With RS-DDH, we obtain for barium orthosilicate [I4/mmm, tetragonal] a computed energy band gap of 5.1 eV.